Calculated properties

- K2NiF4-type Rb2ZnF4 [I4/mmm]: the study of doping limits (r2SCAN, against HSE06's band edges) n-type doping limit (E_CBM − EF) 0.99 eV
- brannerite-type ThTi2O6: the study of doping limits (r2SCAN+rVV10, against HSE06's band edges) n-type doping limit (E_CBM − EF) -0.15 eV
- Ba7Sn(BO3)6 [R-3]: the study of doping limits (r2SCAN, against HSE06's band edges) n-type doping limit (E_CBM − EF) 1.62 eV, p-type doping limit above the VBM 1.42 eV
- NaCSO3F3 [R-3]: the study of doping limits (r2SCAN+rVV10, against HSE06's band edges) n-type doping limit (E_CBM − EF) 4.84 eV